Computed values

Q: What does r²SCAN+rVV10 give for the added Hf atom (originally bonded to 6 F) carrying 3 Me2amd (the surface has 3 F fewer; Me2amd = N,N'-dimethylacetamidinate) on HfF4(100) surface with one added formula unit of HfF4 (surface area of 1.52 nm² per cell) (remark: a state may be metastable)?
A: The Bader charge of the Hf atom is 2.65 e, the total Bader charge of the ligands is -1.58 e, the outward displacement of the Hf atom is 1.06 Å, the length of the Hf atom's shortest bond to the surface is 2.17 Å and the number of the Hf atom's remaining bonds to the surface is 2.

Q: What does rev-vdW-DF2 give for the band of the antisymmetric deformation of CH3 bonded to Si (6 modes per cell) at the reacting site before the step O-SiMe3* + Al2Me6 → O-Al2Me5* + SiMe4 (earlier: SiMe3(NMe2) binds at O-H and loses NMe2 as HNMe2) on α-cristobalite SiO2(101) with 4.9 single silanols per nm² (1.6 nm² cell) (remark: not checked against measurements)?
A: The infrared intensity (per cell, field normal to the surface) is 11 km/mol.

Q: What does r²SCAN ΔSCF on r²SCAN+rVV10 geometries give for a Co atom (bonded to 4 C, and to 2 Ir of the surface) of intact adsorbed dicobalt hexacarbonyl tert-butylacetylene on bare (111)-oriented iridium surface (at a coverage of 0.63/nm²) (remark: its lab check passed, but had no case like this; partly dissociated, with a bond stretched by over 18%; its calibration, in a metal, may not carry over; at best metastable, as a reacted form is lower; less sure for a transition metal in a compound)?
A: The core-level Co 2p3/2 binding energy (from the Fermi level, calibrated to one measured line) is 778.83 eV.

Q: What does HSE06 hybrid DFT give for Ag_Al in Al3YN4 (Cm) (ordered-alloy cell, site 2a, N coordination number 4, mean interatomic distance to these N atoms 1.96 Å) (remark: less sure for a partly filled d or f shell; the host's gap may be too narrow)?
A: The transition level above valence band (+3/0) is 0.78 eV, the transition level below conduction band (+3/0) is 2.95 eV, the transition level above valence band (0/-1) is 0.85 eV, the transition level below conduction band (0/-1) is 2.88 eV, the transition level above valence band (-1/-2) is 1.34 eV and the transition level below conduction band (-1/-2) is 2.39 eV.

Q: What does rev-vdW-DF2 give for an ordered monolayer of the phosphonic acid C6H2F5O3P (R-PO(OH)2 → RPO3H* + H*, R = pentafluorophenyl, H* on a surface anion) on clean (0001) facet of α-phase Al2O3 (coverage 2.56 molecules nm⁻², 1 per surface cell) (remark: this kind of calculation missed its lab check; such changes were mostly too negative; protons moved, so the layer isn't quite the equation's product; includes a rearrangement of the surface)?
A: The change in work function on coating (the step in the vacuum level, with no band bending) is 1.16 eV.

Task: estimate the r²SCAN ΔSCF result for the Al_Si-C_Si associate in 4H-silicon carbide (P63mc) (4H polytype, charge -1, on the Si site with 4 C at 1.88 to 1.89 Å, atom: Al with 4 C at 1.97 to 2.01 Å, part of the defect) (remark: such values missed their lab check, which had only other elements).
Answer: core-level Al 2p binding-energy shift (relative to Al on Si's site at charge -1) 0.01 eV, initial-state part of the Al 2p shift (relative to Al on Si's site at charge -1) 0.03 eV and final-state (screening) part of the Al 2p shift (relative to Al on Si's site at charge -1) -0.02 eV

Task: estimate the r²SCAN + a Boltzmann size-effect model result for Nb3B4 (Immm) (monocrystalline with (001) top facet, current flow in the plane of that facet and normal to [100], zero surface specularity) (remark: not checked against measurements; its bulk resistivity comes from a calculation that missed its lab check).
Answer: thin-film resistivity at 295 K (5 nm thick) 18.5 μΩ cm, thin-film resistivity at 295 K (10 nm thick) 14.7 μΩ cm and thin-film resistivity at 295 K (20 nm thick) 12.4 μΩ cm

Q: What does r²SCAN+rVV10 give for the reaction Zn-O + H2O → Zn-OH + H-O of one molecule with one Zn-O bond in ZnSnO3 with an amorphous structure (product, at a typical 2.06 Å Zn–O bond, attacked Zn bonded to 4 O, leaving O to 3 Zn and 1 Sn at 86°, 109° and 118° to the bond) (remark: a learned potential made the glass; other bonds change too)?
A: The Bader charge of the attacked Zn is 1.30 e, the Bader charge of the leaving O is -1.32 e, the Bader charge of the molecule's O is -1.30 e and the Bader charge of the transferred H is 0.65 e.

Q: What does PBEsol on r²SCAN+rVV10 geometries give for a free-standing (001) film of 6 cation layers cut from tetragonal (P42/nmc) Hf0.5Zr0.5O2 (indexed on a 3.6 × 3.6 × 5.2 Å cell, Hf and Zr in alternate planes, with 2 × (O added as a peroxide) on each face per 26 Å² cell) (remark: not checked against measurements; the bare film is only metastable; it may have no barrier to the lower form; only metastable)?
A: The energy change from the bare film (per O added as a peroxide, taking up O2, negative if favorable) is 0.224 eV.

Task: estimate the RPBE on r²SCAN geometries result for Fe_Ti in titanium monosilicide (Pnma) (remark: not checked against measurements).
Answer: solution energy (against bulk Fe and bulk Ti) 2.06 eV

Q: What does r2SCAN meta-GGA give for an O atom (bonded to 4 In; 2.78 Å from the defect) at an O vacancy (charge 0; the missing O was bonded to 3 In; nearest metals In at 1.8 Å, In at 2.0 Å, In at 2.6 Å, In at 3.5 Å and In at 3.8 Å) in glassy In2O3 (remark: not checked against measurements; a learned potential made the glass; the structure isn't a minimum in HSE06; with the core hole its sign may differ)?
A: The initial-state O 1s binding-energy shift (relative to its element's mean in the defect-free film) is -0.02 eV and the initial-state O 1s binding-energy shift (relative to the same atom without the defect) is 0.22 eV.

Q: What does r²SCAN molecular dynamics give for one impact of a neutral 50 eV Ar atom on p(2×2) buckled-dimer model of the bare Si0.5Ge0.5(100) surface (impact at θ_i = 75°, aimed 1.37 Å off Ge lying 1.4 Å below the top and 1.78 Å off Si lying 0.9 Å below the top, slab held at 0 K, depths counted downward from the highest host atom, negative above it) (remark: one trajectory, not a mean)?
A: The distance from the projectile to its nearest atom (at 25.9 fs) is 3.71 Å, the distance from the projectile to its nearest atom (at 30.1 fs) is 3.92 Å, the distance from the projectile to its nearest atom (at 72 fs) is 3.04 Å, the distance from the projectile to its nearest atom (at 99.5 fs) is 1.91 Å, the distance from the projectile to its nearest atom (at 111 fs) is 2.67 Å and the distance from the projectile to its nearest atom (at 158.6 fs) is 2.33 Å.

Task: estimate the PBEsol on r²SCAN+rVV10 geometries result for LaLuO3 (perovskite) ((110) epilayer, +2% equibiaxial strain, Pnma, pseudocubic axes chosen so that a ≤ b) (remark: not checked against measurements).
Answer: mean Born effective charge of La along a 4.30 e, mean Born effective charge of La along b 4.30 e, mean Born effective charge of La along c 3.77 e, mean Born effective charge of Lu along a 3.84 e, mean Born effective charge of Lu along b 3.84 e and mean Born effective charge of Lu along c 3.80 e

Task: estimate the r2SCAN meta-GGA result for a Ga atom (bonded to 4 O; 3.75 Å from the defect) at an O vacancy (charge +2; the missing O was bonded to 3 In; nearest metals In at 2.2 Å, In at 2.5 Å, In at 3.1 Å, Ga at 3.5 Å and In at 3.5 Å) in amorphous phase of In-Ga-Zn-O with 3:1:1 cation stoichiometry (remark: not checked against measurements; a learned potential made the glass; without the cell's charged background, about 0.2 eV higher per unit of positive charge; with the core hole its sign may differ).
Answer: initial-state Ga 1s binding-energy shift (relative to its element's mean in the defect-free film) 0.34 eV and initial-state Ga 1s binding-energy shift (relative to the same atom without the defect) 0.39 eV

Task: estimate the DD-RSH-CAM result for Fe_i in 2H-molybdenum diselenide (remark: this charge state isn't settled).
Answer: distance from the Fe atom to its nearest neighbour, Se (charge +2) 2.57 Å, distance from the Fe atom to its nearest neighbour, Se (charge 0) 2.57 Å and distance from the Fe atom to its nearest neighbour, Se (charge -2) 2.35 Å

Task: estimate the HSE06 ΔSCF on r²SCAN+rVV10 geometries result for a surface Hf atom (bonded to 6 O, and to O of the adsorbate; 1.1 Å below the adsorbate-free surface's top heavy atom) beside the adsorbed product of the step O-H* + Ti(OiPr)4 → O-Ti(OiPr)3* + iPrOH on hydroxylated monoclinic HfO2(001), with 7.6 bridging OH per nm² (coverage 0.95 per nm²) (remark: its lab check passed, but had no case like this; the product may have lower forms; less sure for a transition metal in a compound).
Answer: core-level Hf 4f7/2 binding-energy shift (relative to the substrate's own line) -0.12 eV

Q: What does RPBE//rev-vdW-DF2 give for the reaction CCHCHCHCO* → CCHCHCHC* + O* on Pt(111)?
A: The activation barrier from the adsorbed reactant is 2.28 eV.

Q: What does HSE06 ΔSCF on r²SCAN+rVV10 geometries give for a surface Ti atom (bonded to 5 O, and to F of the adsorbate; 1.6 Å below the adsorbate-free surface's top heavy atom; one of 2 alike) beside intact adsorbed ClF3 on hydroxylated anatase TiO2(001), with 4.7 terminal OH per nm² (coverage 0.78 per nm²) (remark: its lab check passed, but had no case like this; the real surface's full reconstruction is left out; partly dissociated, with a bond stretched by over 18%; less sure for a transition metal in a compound)?
A: The core-level Ti 2p3/2 binding-energy shift (relative to the substrate's own line) is 0.10 eV.

Task: estimate the r2SCAN meta-GGA result for near-interface oxygen vacancy in a-HfO2/a-SiO2, structural model 2 (0.3 Å into the amorphous HfO2 from interface 1, total charge 0, reaction: the O vacancy + H2 → 2 H on its cations) (remark: one path at one site in one model; the H2 is bound to the site; may include a change elsewhere in the stack; the start was held apart, and is no minimum; not checked against measurements).
Answer: energy of the initial state relative to the neutral site alone and H2 in the gas 0.86 eV

Q: What does r2SCAN meta-GGA give for an extra Sb atom in amorphous Ti37Al27C36 (relaxed from the largest voids, mean over sites) (remark: this method missed its lab check; a learned potential made the glass; other atoms move most in some hops; single hops understate the barrier to diffusion)?
A: The barrier of the easiest single hop is 1.82 eV.

Task: estimate the r²SCAN+rVV10 result for m-ZrO2 (space group P21/c) with substitutional Y at 3.12% of cation sites and H at 1.56% of anion sites (relaxed lattice parameters and positions (zero stress), one Zr31YO63H SQS, no configurational averaging).
Answer: effective coordination number of H 2.9 and mean bond length of H 2.140 Å

Task: estimate the HSE06 ΔSCF result for an O atom (bonded to 5 La at 2.37 to 2.90 Å; 6.0 Å from the defect's centre; 5.0 Å into the amorphous La2O3 from the other interface) at an O vacancy (charge 0; 3.5 Å into the amorphous La2O3 from the interface) in a stack of amorphous HfO2 capped with amorphous La2O3 (remark: atoms' shifts narrowly missed their lab check; one small model of the interface; includes a wider rearrangement of the stack; atoms move off their sites; the atoms were relaxed in a higher electronic state).
Answer: core-level O 1s binding-energy shift (relative to the mean line inside the amorphous La2O3 without the defect) -0.12 eV

Task: estimate the r²SCAN molecular dynamics result for one impact of a neutral 25 eV O atom on clean (111)-oriented copper surface (θ = 0°, trajectory passing 0.71 Å from one outermost Cu and 1.90 Å from a second outermost Cu, substrate at 0 K) (remark: not checked against measurements; one trajectory, not a mean).
Answer: exit angle of the reflected O (from the normal) 53 degrees and scattering angle of the reflected O (from its incident direction) 127 degrees

Task: estimate the DFT (PBEsol) result for the band of the Hf-N stretch of N bonded to two C and Hf (mixed with the skeletal bend at N bonded to two C and Hf; one mode per cell) at the reacting site after the step N-Hf(NH2)(NMe2)2* + NH3 → N-Hf(NH2)2(NMe2)* + HNMe2 (earlier: Hf(NMe2)4 binds at N-H and loses NMe2 as HNMe2, then NH3 replaces the grafted group's NMe2 with NH2, releasing HNMe2) on β-Si3N4(0001) surface terminated with 6.0 NH2 and 6.0 NH per nm² (in-plane cell area of 1.5 nm²) (remark: not checked against measurements; another conformer than in r2SCAN+rVV10; the product may have lower forms; less sure, as it couples to atoms that were held; rough, from few k-points).
Answer: infrared intensity (per cell, summed over both in-plane directions) 41 km/mol

Task: estimate the ωB97M-V/SMD//B3LYP-D4 result for the aqueous cleavage of the Si-O bond of Si(OSiH3)(OH)2-OH (a cluster model of SiO2) by H2PO4⁻ (3 further explicit waters, etchant at 1 mol/L, associative path) (remark: this method missed its lab check).
Answer: gas-phase electronic part of the Gibbs energy barrier at 25 °C -135.1 kJ/mol, continuum solvation part of the Gibbs energy barrier at 25 °C 121.8 kJ/mol, zero-point part of the Gibbs energy barrier at 25 °C 2.6 kJ/mol, thermal enthalpy part of the Gibbs energy barrier at 25 °C -2.6 kJ/mol and entropic (-TΔS) part of the Gibbs energy barrier at 25 °C 60.2 kJ/mol

Q: What does RPBE//rev-vdW-DF2 give for the elementary step IrCl(CO)3* → Ir(CO)3* + Cl* on the Ir-precovered (19.1 per nm²) Si-terminated IrSi(011) surface, axes b < a < c (in-plane cell area 1.57 nm²) (remark: the clean surface's value is doubtful; it binds differently on the clean surface)?
A: The energy of the transition state less that on the clean surface, both relative to the gas is -0.46 eV.

Q: What does r2SCAN meta-GGA give for W on Si's site at the perfect 60° dislocation in Si (Fd-3m) (Burgers vector 1/2⟨110⟩, line along ⟨110⟩, glide plane (111), core structure: glide set, with a 5/7 ring and its core atoms paired along the line, one defect per 15.4 Å of line)?
A: The distance from W to its nearest atom (in the bulk, charge 0) is 2.44 Å, the Löwdin charge of W (in the bulk, charge 0) is 0.45 e, the Hirshfeld moment of W (in the bulk, charge 0) is 1.46 μB and the relaxation volume (in the bulk, charge 0) is 6.2 Å³.

Q: What does r2SCAN meta-GGA give for P21/c HfO2 with 6.25% of the cations replaced by Lu, charge-balanced by O vacancies at 1.56% site concentration (epitaxially strained to the (111) plane of the polar phase at -2% biaxial strain, in its own lowest-energy orientation, single Hf30Lu2O63 SQS) (remark: not checked against measurements; the monoclinic phase is strongly distorted)?
A: The energy relative to the polar Pca21 film is -2.7 meV per formula unit.

Q: What does r²SCAN+rVV10 give for orthorhombic Hf0.5Zr0.5O2 (Pbcn, nonpolar) doped with 6.25 cation% La and 3.12 anion% Cl (relaxed lattice parameters and positions (zero stress), one Hf15Zr15La2O62Cl2 SQS, no configurational averaging) (remark: not checked against measurements)?
A: The computed band gap (counting any defect levels) is 4.63 eV.

Task: estimate the ωB97M-V/C-PCM//B3LYP-D4 result for the aq. reaction producing H2SO4 + Si(OH)4 from S(O)2(OH)(OOH) + SiH(OH)3 (non-ionized species at 1 mol·L⁻¹ in pure water, solvent not modeled explicitly) (remark: checked against only a few measurements).
Answer: Gibbs energy of reaction at 25 °C -464.5 kJ/mol

Task: estimate the DD-PBE0 on HSE06 geometries result for the Hf_Al-Zr_Al associate in 2H-aluminum nitride (charge -1, spin 1/2, about Cs symmetry, nucleus: Al with 4 N at 1.85 to 1.90 Å, 4.12 Å from the atom with the most spin, mean of 2 alike) (remark: the isotropic part lacks core polarization).
Answer: isotropic ²⁷Al hyperfine coupling a -4.13 MHz and axial ²⁷Al hyperfine coupling b (A∥ = a + 2b) 1.63 MHz

Q: What does rev-vdW-DF2//r²SCAN+rVV10 give for the reaction Ni* + 2 Cl* + NMe3(g) → NiCl2(NMe3)(g) at the added Ni atom (originally bonded to 4 Cl) on NiCl2(10-14) surface with one added formula unit of NiCl2 (surface area of 1.44 nm² per cell) (remark: not checked against measurements)?
A: The overall reaction energy per atom removed is -0.13 eV.